According to RPBE ΔSCF on r2SCAN+rVV10 geometries, an N atom (bonded to 2 C, and to 2 Mo of the surface) of intact adsorbed imidazole on Mo(110)-(2×1) with 0.5 ML of O in threefold hollow sites (adsorbed at an areal density of 0.89/nm²) (remark: not checked against measurements; at best metastable, as a reacted form is lower) has a core-level N 1s binding-energy shift (relative to N bonded to 2 C in gaseous imidazole, after adding the adsorbate-free surface's work function) of 0.34 eV.

According to PBEsol ΔSCF on r2SCAN+rVV10 geometries, an N atom (in C4H10NSi; bonded to 2 C and Si) of reacted SiH3(NEt2) (split into C4H10NSi (on Ir) and 3 × H (on Ir)) on bare Ir(111) surface (adsorbed at an areal density of 0.98/nm²) (remark: not checked against measurements; other products may be lower) has a core-level N 1s binding-energy shift (relative to N bonded to 2 C and Si in gaseous SiH3(NEt2), after adding the adsorbate-free surface's work function) of -0.17 eV.

At the r2SCAN ΔSCF on r2SCAN+rVV10 geometries level, an N atom (in C2H6N; bonded to 2 C, and to Si of the surface) of reacted SiH(NMe2)3 (split into C4H13N2Si (on Si) and C2H6N (on Si)) on bare (100)-oriented silicon surface with asymmetric dimers in a primitive (2×2) pattern (adsorbed at an areal density of 0.85/nm²) (remark: not checked against measurements; other products may be lower) shows a N 1s core-level shift (CLS) referenced to N with 2 C and one Si as bonded neighbors in the free tris(dimethylamino)silane (3DMAS) molecule of -0.38 eV, an initial-state term of the nitrogen 1s core-level shift (CLS), taking nitrogen bonded to 2 C and Si in an isolated SiH[N(CH₃)₂]₃ molecule as zero of 1.58 eV and a final-state (screening) part of the N 1s shift (relative to N bonded to 2 C and Si in gaseous SiH(NMe2)3) of -1.96 eV.

According to PBEsol ΔSCF on r2SCAN+rVV10 geometries, an N atom (in C7H13N2Zr; bonded to 2 C and Zr) of the adsorbed product of the step O-Zr(C5H5)(NMe2)2* + NH3 → O-Zr(C5H5)(NH2)(NMe2)* + HNMe2 (earlier: ZrCp(NMe2)3 binds at O-H and loses NMe2 as HNMe2) on α-cristobalite SiO₂(101) surface with 4.9 single silanol groups per nm² (adsorbed at an areal density of 0.61/nm²) (remark: not checked against measurements; the product may have lower forms) has a N 1s core-level shift (CLS) referenced to N with 2 C and one Zr as bonded neighbors in an isolated ZrCp(NMe2)3 molecule of 0.52 eV.

According to HSE06 ΔSCF, an N atom (bonded to 1 H at 1.03 Å, 2 Si at 1.90 to 1.91 Å and 1 Ga at 2.11 Å; 4.0 Å from the defect's centre; 1.4 Å into the amorphous Si3N4 from the interface at the Ga face (0001) of GaN) at a Ga dangling bond (backed by three N) (charge +1; 1.1 Å into the GaN from the interface at the Ga face (0001) of GaN) in a stack of polar-oriented GaN with Si₃N₄ overlayers (remark: atoms' shifts narrowly missed their lab check; one small model of the interface; includes this model's interface dipole) has a N 1s XPS chemical shift relative to the average binding energy inside defect-free GaN of 2.16 eV.

At the r2SCAN ΔSCF level, the hydrogen-boron pair (Hᵢ–B_Si) in β-silicon nitride (charge 0, atom: N with 3 Si at 1.75 Å, 2.0 Å from the defect) (remark: such values missed their lab check) shows a nitrogen 1s core-electron binding energy minus its value at the same site in the defect-free lattice of 0.18 eV, a N 1s binding energy minus its site-averaged value in the defect-free lattice of -0.12 eV, a N 1s BE shift due to initial-state effects, relative to the same lattice site in the pristine bulk of 0.27 eV and a final-state relaxation contribution to the N 1s BE shift from the perfect-lattice value at the same site of -0.09 eV.

At the r2SCAN ΔSCF level, chlorine replacing nitrogen (ClN) in gallium nitride (charge +2, atom: N with 4 Ga at 1.89 to 1.97 Å, 3.3 Å from the defect) (remark: such values missed their lab check) shows a N 1s binding energy shift with respect to the pristine bulk of 0.93 eV, an initial-state contribution to the N 1s core-level shift relative to the perfect crystal of 0.94 eV and a final-state term of the N 1s CLS (referenced to the defect-free bulk) of -0.01 eV.

According to PBEsol ΔSCF on r2SCAN+rVV10 geometries, an N atom (in C8H25HfN4; bonded to 2 C and Hf) of reacted Hf(NMe2)4 (turned into C8H25HfN4 (with H from the slab, on O)) on (0001) face of SiC (4H polytype) bearing one OH per uppermost Si atom (adsorbed at an areal density of 1.02/nm²) (remark: not checked against measurements; an idealized termination; other products may be lower) has a N 1s core-level shift with respect to N bound to 2 C and Hf in gas-phase Hf(NMe2)4 of -0.66 eV.

At the r2SCAN ΔSCF on HSE06 geometries level, an N atom (bonded to 3 Si at 1.73 to 1.77 Å; 4.1 Å into the amorphous Si4O5N2 from the interface) in a stack of Si₄O₅N₂/Si(001) (remark: atoms' shifts narrowly missed their lab check; one small model of the interface) shows a N 1s XPS peak shift towards higher binding energy from the average position inside the amorphous Si₄O₅N₂ of 0.31 eV.

According to r2SCAN ΔSCF on r2SCAN+rVV10 geometries, an N atom (bonded to 2 H and N) of intact adsorbed N2H4 on clean α-Al₂O₃(0001) (adsorbed at an areal density of 0.73/nm²) (remark: not checked against measurements) has a N 1s XPS chemical shift referenced to the N atom bonded to N and 2 H in the free N₂H₄ molecule of -0.10 eV, an initial-state N 1s binding energy shift with respect to N bound to 2 H and another N in gaseous N₂H₄ of 1.14 eV and a N 1s BE shift due to final-state effects (ref. N bound to 2 H and N in N₂H₄ vapour) of -1.24 eV.

According to PBEsol ΔSCF on HSE06 geometries, an N atom (bonded to 3 Si at 1.76 to 1.82 Å; 3.3 Å from the defect's centre; 1.5 Å into the amorphous Si3N4 from the interface at the N face (000-1) of Al0.25Ga0.75N) at an N vacancy (charge +1; 1.4 Å into the amorphous Si3N4 from the interface at the N face (000-1) of Al0.25Ga0.75N) in a stack of polar-oriented Al₀.₂₅Ga₀.₇₅N with Si₃N₄ overlayers (remark: atoms' shifts narrowly missed their lab check; one small model of the interface; atoms move off their sites) has a N 1s binding energy shift with respect to the same atom without the defect of 0.12 eV, an initial-state part of the defect-induced N 1s BE shift (same atom, with vs. without the defect) of 0.12 eV and a core-hole screening contribution to the N 1s shift with respect to the same atom in the absence of the defect of 0.00 eV.

According to r2SCAN ΔSCF on HSE06 geometries, an N atom (bonded to 3 Si at 1.71 to 1.74 Å; 1.7 Å from the defect's centre; 0.4 Å into the amorphous Si3N4 from the interface) at a Si dangling bond (backed by three N) (charge +1; 2.0 Å into the amorphous Si3N4 from the interface) in a stack of SiO₂ over Si₃N₄ (model #2) (remark: atoms' shifts narrowly missed their lab check; one small model of the interface) has a N 1s binding energy shift with respect to the same atom without the defect of 1.20 eV.